Simulation summary

Task: estimate the LAK ΔSCF on r2SCAN geometries result for a Zn atom (with a share of the trapped electrons; neighbours O at 1.96 and 1.98 Å; H at 2.00 Å; nearest metal Ga at 2.47 Å; 1.53 Å from the defect) at an O vacancy holding one H (charge -1; as H on metal; the missing O was bonded to 1 In, 1 Ga and 1 Zn; nearest metals Zn at 1.5 Å, Ga at 1.8 Å, In at 2.0 Å, Ga at 2.7 Å and Zn at 3.5 Å) in amorphous InGaZnO_x (In/Ga/Zn molar ratio 2/1/1) (remark: not checked against measurements; a learned potential made the glass; the structure isn't a minimum in HSE06; it may ionize in a larger cell; metals trap two of the electrons, and in HSE06 such forms are almost never as stable as charge +1; without the cell's charged background, about 0.2 eV higher per unit of positive charge).
Answer: EB(Zn 2p) − ⟨EB(Zn 2p, defect-free film)⟩ 0.31 eV

Q: What does LAK on r2SCAN geometries give for an In atom (bonded to 6 O; 3.62 Å from the defect) at an O vacancy holding one H (charge -1; as H on metal; the missing O was bonded to 2 Ga and 1 Zn; nearest metals Ga at 1.6 Å, Zn at 1.7 Å, Ga at 1.9 Å, Ga at 2.9 Å and Zn at 3.4 Å) in amorphous InGaZnO_x (In/Ga/Zn molar ratio 1/3/2) (remark: such values missed their lab check, which had only other elements; a learned potential made the glass; it may ionize in a larger cell; metals trap two of the electrons, and in HSE06 such forms are almost never as stable as charge +1)?
A: The ¹¹⁵In quadrupolar coupling constant C_Q is 124 MHz.

Q: What does HSE06 give for interstitial Co in hexagonal La2O3 in P-3m1 (with the pure elements as reservoirs) (remark: a lower state may be missing; a hybrid suits this metal reservoir poorly; not checked against measurements)?
A: The defect formation energy at mid-gap is 1.82 eV, the preferred defect charge q with the electron chemical potential at mid-gap is 1 e, the defect formation energy ΔHD,q (q = +4, EF = EV) is -4.30 eV, the defect formation energy ΔHD,q (q = +3, EF = EV) is -3.83 eV, the defect formation energy ΔHD,q (q = +2, EF = EV) is -3.23 eV and the defect formation energy ΔHD,q (q = +1, EF = EV) is -0.80 eV.

Task: estimate the r2SCAN+rVV10 result for a Ga2O3 monolayer (α-In2Se3 prototype) (lowest form kept from a search in a 3×1 cell, on the polar form's lattice, space group P1) (remark: not checked against measurements; only roughly relaxed, and may have returned to the polar or another known form).
Answer: ΔE_tot w.r.t. the polar polymorph 1.00 meV per 5-atom cell, magnitude of the vacuum-level difference across it 0.07 V and vertical centre-to-centre distance between the highest and lowest atoms 4.38 angstrom

Q: What does r²SCAN give for a Zn atom (bonded to 5 O at 2.04 to 2.25 Å) in amorphous InGaZnO_x (In/Ga/Zn molar ratio 1/3/6) (defect-free, quenched sample 6) (remark: such values missed their lab check; a learned potential made the glass)?
A: The ⁶⁷Zn NMR quadrupolar coupling parameter C_Q is 28.2 MHz and the ηQ is 0.08.

Q: What does r²SCAN give for C diffusion along the Σ13 (510)[001] symmetric tilt grain boundary in bcc Mo (remark: this method missed its lab check)?
A: The [001] diffusion activation energy, migration plus any defect formation is 1.56 eV, the [1-50] diffusion activation energy, migration plus any defect formation is 3.11 eV, the change in diffusion activation energy from bulk to boundary (direction of lowest activation energy) is 0.24 eV and the segregation-corrected activation energy difference, Qgb + E_seg − Q_bulk (easiest direction) is -2.41 eV.

Q: What does LAK on r2SCAN geometries give for an In atom (neighbours O at 2.11, 2.12, 2.14, 2.19, 2.24 and 2.38 Å; nearest metal In at 3.13 Å; 4.39 Å from the defect) at an O vacancy with one H 2.0 Å away (charge 0; as H on metal; the missing O was bonded to 3 In and 1 Zn; the metals nearest to the vacant site are In at 1.9 Å, Ga at 1.9 Å, In at 2.5 Å, In at 3.0 Å and Zn at 3.0 Å) in amorphous InGaZnO_x (In/Ga/Zn molar ratio 4/1/1) (remark: a learned potential made the glass; the structure isn't a minimum in HSE06; it may ionize in a larger cell; this form is never the stable one in HSE06)?
A: The l = 0 component of the spin population in the atom's PAW augmentation sphere is 0.001 electrons, the atomic p spin population (PAW sphere) is 0.000 electrons and the d-orbital spin population in the atom's PAW sphere is 0.000 electrons.

Task: estimate the PBEsol + harmonic transition-state theory on rescaled r2SCAN geometries and vibrations result for a single O atom inserted into amorphous W39Si23N38 (mean over cells, no tunneling) (remark: not checked against measurements; a most stable site has a host atom moved to another place, and a lower one may have been missed; a site's energy may be too low, if the glass itself settled; a cell of the glass isn't fully settled; the settled glass's own saddles weren't calculated, which makes the barrier unsure; a lower path may have been missed; for H in metallic glasses such barriers are mostly above the measured ones; a learned potential made the glass; may be off by several orders of magnitude).
Answer: log₁₀(D/m² s⁻¹) at 25 °C -58.4, log₁₀(D/m² s⁻¹) at 100 °C -48.0 and log₁₀(D/m² s⁻¹) at 400 °C -29.5

Q: What does ωB97X-D3(BJ) give for the gas-phase proton-transfer reaction SnH3(CH3) + H2 → SnH4 + CH4?
A: The r_H–C (new bond in product 2) is 1.10 angstrom and the second-product Mayer bond order for the newly created H–C bond is 1.00.

Q: What does r2SCAN+rVV10 give for the ligand transfer F* + GaCl3 → Cl* + GaFCl2, which hands Cl to a top La atom (originally bonded to 9 F) on LaF3(0001) (1.33 nm² cell) (remark: not checked against measurements)?
A: The adsorption energy of the reactant in the initial state, negative when bound is -1.76 eV, the reaction energy from the separated reactants to the separated products is 0.20 eV, the energy of the adsorbed product state with respect to the separated reactants is -0.98 eV and the energy change on desorption of the gaseous product is 1.18 eV.

Q: What does r²SCAN give for interstitial Ta in Al7BN8 in Cm (an ordered alloy) (remark: the spin is unsure; a lower state may be missing; the guest may have taken a host atom's site)?
A: The N_unpaired (q = +3) is 0.0, the N_unpaired (q = +2) is 1 and the m_loc(Ta), q = +2, PAW-sphere projection is 0.63 μ_B.

Q: What does HSE06 give for Zn on Si's site near the interface of pseudomorphic Si0.75Ge0.25 on Si(001) (2.0 Å into the Si0.75Ge0.25 from interface 1, at a site bonded to 4 Si) (remark: one site in one model; this method missed its lab check)?
A: The disproportionation energy U_eff for 2 D^q → D^(q+1) + D^(q−1), q = -1 is 0.35 eV.

Task: estimate the r2SCAN on r2SCAN+rVV10 geometries result for an O atom (bonded to W, and to Rh of the surface) of intact adsorbed WOCl4 on bare Rh(111) surface (coverage 1.01 per nm²) (remark: partly dissociated, with a bond stretched by over 18%; at best metastable, as a reacted form is lower).
Answer: Bader effective charge of oxygen in the ground state -0.84 e, net Bader charge of the core-ionized oxygen atom, core-hole charge included -0.61 e and Bader electrons gained by the adsorbate upon core-hole creation (overestimates the charge transfer) 0.88

Q: What does r2SCAN+rVV10 give for the etch step (*N)SiF3 + H2S(g) → *NH + SiF3(SH)(g) (H2S breaking the last Si-N back bond; once the site has reacted with 2 HF; the site also has a dative bond) on β-phase Si3N4 (0001) surface functionalized with NH2 at 6.0 groups/nm² and NH at 6.0 groups/nm² (1.50 nm² cell) (remark: other bonds change too; the reference surface relaxed to a lower form)?
A: The change in the slab's outward dipole per simulation cell on going from the unreacted surface to the saddle point is -0.26 e Å, the slab HOMO energy vs. vacuum after reaction, with any gas-phase product removed is -4.33 eV, the position of the slab's lowest empty electronic level after the step and loss of any gaseous product (vacuum level set to zero) is -0.57 eV and the outward surface dipole change per cell from before to after the step, with any gas-phase product removed is 0.55 e Å.

Task: estimate the PBEsol result for the band of the Si-N stretch of N bonded to two C and Si (mixed with the symmetric N-C stretch of CH3 bonded to N; one mode per cell) at the reacting site after the step SiMe3(NMe2) → SiMe3* + NMe2* on clean Si(100)-p(2×2) with buckled dimers (1.2 nm² cell) (remark: not checked against measurements; the product may have lower forms; rough, from few k-points).
Answer: in-plane IR intensity per cell (x + y) 21 km/mol

Q: What does TASK on r2SCAN+rVV10 geometries give for a Pca2_1 Hf0.5Zr0.5O2(111) ferroelectric capacitor with Pt(111) electrodes under short-circuit boundary conditions (6 cation planes thick, ordered alloy, fcc Pt strained to fit the film, abrupt single-domain model, polarization counted from cubic fluorite, with 1/2 N added for each outermost cation at its top interface, polarized toward the top interface) (remark: not checked against measurements; an electrode reconstructed; an electrode reconstructed in the reference capacitor)?
A: The top-interface n-type SBH change from its stoichiometric value is -0.34 eV.

Task: estimate the rev-vdW-DF2 result for the reaction HfCp2Cl2* + SiH3* → HfCp2Cl* + SiH3Cl* on Si-terminated HfSi(210) (axes b < c < a) (remark: this method missed its lab check; only an estimate, as no saddle converged).
Answer: activation energy Ea (reference: reactants adsorbed separately) 1.17 eV

Task: estimate the r2SCAN+rVV10 result for the reaction Si-Si + NH3 → Si-NH2 + H-Si of one molecule with one Si-Si bond in amorphous SiOₓ with x = 1.75 (modelled as Si40O70) (at one 2.37 Å bond picked for a low transition state, with the attacked Si bonded to 3 O and 1 Si, and the leaving Si to 3 O and 1 Si at angles of 107°, 110° and 112° to the bond, in the product) (remark: the glass is a bond-switching model).
Answer: r(Si_attacked···Si_leaving) 3.64 angstrom, Si–N_mol distance at the attacked Si 1.71 angstrom, distance between the attacking molecule's nitrogen and the transferring hydrogen 2.50 angstrom and leaving Si–transferred H separation 1.44 angstrom

Q: What does HSE06 give for an isolated Ti adatom on 2% biaxially compressed free-standing monolayer 2H-WSe2 (remark: such values missed their lab check)?
A: The trap level Et − Ev (1+/2+) is -0.05 eV, the trap depth Ec − Et (1+/2+) is 2.21 eV and the (+2/+1) transition level referenced to vacuum is -5.46 eV.

Q: What does RPBE//rev-vdW-DF2 give for the reaction SiH3N(CH3)2* → N(CH3)2* + SiH3* on Si-terminated NbSi2(10-12) precovered with 3.9 N(CH3)2 per nm² (1.53 nm² cell) (remark: an adsorbed state may be short-lived; the layer rearranges into a higher form than its reference, and a lower one may exist; the barrier may be far too high, as the top wasn't joined to the reactant; a lower path, on which other bonds change too, may exist; no saddle, as the path falls straight to the products; the reactant is unbound in this method, so this means little)?
A: The Ea along the proposed path (from the adsorbed reactant) is 2.33 eV.

Q: What does r2SCAN on HSE06 geometries give for an Y(Zr)-F(O) pair in HfO4Zr in No. 7 (polar orthorhombic phase, Hf and Zr in alternate (001) planes, charge +1, spin 1/2, on the O site with 1 Hf and 2 Zr at a mean 2.11 Å, about C1 symmetry, nucleus: Zr with 7 O at 1.99 to 2.27 Å, 3.11 Å from the atom with the most spin) (remark: a lower, rearranged state exists)?
A: The e²qQ/h (⁹¹Zr) is 24.7 MHz and the atomic spin population (Voronoi partitioning) is -0.006 electrons.

Q: What does transition-state theory on rev-vdW-DF2 on r2SCAN+rVV10 geometries give for a single O atom on free-standing graphene with a six-atom, one-ring hole whose 6 edge atoms are each terminated by one F (remark: not checked against measurements; only between two bound sites, not for getting free; rough, by a factor of ten or more; no tunnelling)?
A: The log₁₀(k/s⁻¹) for through-sheet barrier crossing from the landing site at 25 °C is -2.8 and the log₁₀(k/s⁻¹) for through-sheet barrier crossing from the landing site at 400 °C is 6.0.

Q: What does r2SCAN with HSE06 band edges give for Sb on Ga's site in Ga7AlAs8 in F-43m (an ordered alloy, on the 4a site with 4 As neighbours at a mean 2.46 Å, with the pure elements as reservoirs) (remark: not checked against measurements)?
A: The defect formation energy at mid-gap is 2.51 eV and the preferred defect charge q with the electron chemical potential at mid-gap is 1 e.

Q: What does r2SCAN on HSE06 geometries give for a Ti(Mg)-B(Mg) pair in MgO (charge -1, spin 1, about Cs symmetry, nucleus: Mg with 6 O at 1.96 to 2.14 Å, 6.64 Å from the atom with the most spin)?
A: The ²⁵Mg NQCC is -9.39 MHz and the atomic spin population (Voronoi partitioning) is 0.004 electrons.

Q: What does HSE06 on r2SCAN geometries give for an O atom (bonded to 3 In and 1 Ga at 1.94 to 2.25 Å) in amorphous In-Ga oxide (In:Ga = 1:1) (defect-free, quenched sample 8) (remark: such values missed their lab check; a learned potential made the glass; the sign means little, as η is near 1)?
A: The ¹⁷O C_Q is -2.24 MHz.

Q: What does r2SCAN+rVV10 give for N2H4 adsorbed on fluorinated rutile SnO2(110) with 4.7 terminal and 4.7 bridging F per nm² (coverage 0.78 per nm², intact) (remark: not checked against measurements; depends on the slab's thickness)?
A: The E_ads (negative for stable adsorption) is -1.56 eV.

Task: estimate the DD-PBE0 on HSE06 geometries result for a Mn(Ga)-In(Ga) pair in GaN (charge -1, spin 5/2, about Cs symmetry, nucleus: N with 2 Ga at 1.88 to 1.89 Å, 1 Mn at 2.06 Å and 1 In at 2.08 Å, 2.06 Å from the atom with the most spin).
Answer: isotropic ¹⁴N hfcc 1.59 MHz, ¹⁴N anisotropic hyperfine constant b (A∥ = a + 2b) 0.34 MHz, ¹⁴N quadrupole coupling constant e²qQ/h -1.39 MHz and atomic spin population (Voronoi partitioning) 0.077 electrons

Task: estimate the r2SCAN with HSE06 band edges result for Au(Al) in luzonite AlAs4Ga3 in No. 215 (an ordered alloy, with the pure elements as reservoirs) (remark: not checked against measurements).
Answer: defect formation energy at mid-gap 2.55 eV and preferred defect charge q with the electron chemical potential at mid-gap -1 e

Q: What does binary-encounter-Bethe (BEB) theory on G0W0 levels//ωB97X-D3(BJ) give for gaseous AlMe(OAc) (name: (acetato)(methyl)aluminium) (remark: not checked against measurements)?
A: The 50 eV total electron ionisation (EI) cross-section is 13.1 Å², the 70 eV total electron ionisation (EI) cross-section is 13.9 Å², the 100 eV total electron ionisation (EI) cross-section is 13.6 Å², the 200 eV total electron ionisation (EI) cross-section is 10.9 Å², the 500 eV total electron ionisation (EI) cross-section is 6.46 Å² and the 1000 eV total electron ionisation (EI) cross-section is 3.94 Å².

Q: What does r2SCAN+rVV10 give for polar orthorhombic (Pca21) Hf0.75Zr0.25O2 with Gd on 12.5% of the cation sites and compensating vacancies on 3.12% of the O sites (stress-free, one quasi-random Hf21Zr7Gd4O62 cell, uniform polarization reversal with the polar and spacer layers swapping roles) (remark: 4f levels left out)?
A: The transition-state volume per cation is 34.31 Å^3 and the calculated bandgap (at the transition state) is 4.22 eV.

Q: What does RPBE on r2SCAN+rVV10 geometries give for a ferroelectric Pca2_1 Hf0.5Zr0.5O2(001) film sandwiched between Ti-terminated TiN(111) electrodes under short-circuit conditions (8 cation planes thick, ordered alloy, rock-salt TiN strained to fit the film, abrupt single-domain model, polarization counted from cubic fluorite, with 1/6 O removed for each outermost cation at its top interface, polarized away from the top interface) (remark: not checked against measurements; the film became distorted at an interface)?
A: The E⊥ in the film (normal to the film plane, negative if opposing P) is -2.7 MV/cm.

Q: What does ωB97M-V/C-PCM//B3LYP-D4 give for Si nitride Si-N scission by H3PO4 (Si(NH2)2(OH)-NHSiH3 cluster, aqueous phase) (4 further explicit waters, etchant at 1 mol/L, associative path) (remark: this method missed its lab check; the change with temperature is unreliable; probably overstates the barrier, as another protonated group would leave first; ωB97M-V's Si-N barriers are far below those from measured etch rates)?
A: The base-10 logarithm of the per-bond Eyring rate in s⁻¹ at 80 °C and an etchant concentration of 1 mol L⁻¹ is 7.3 and the base-10 logarithm of the per-bond Eyring rate in s⁻¹ at 160 °C and an etchant concentration of 1 mol L⁻¹ is 8.0.